DFT results

With DFT-PBEsol, we obtain for a (010)-oriented VGeSn surface (Fdd2) (6.7 Å thick) (remark: doubtful) a surface energy γ of 1.23 J m⁻².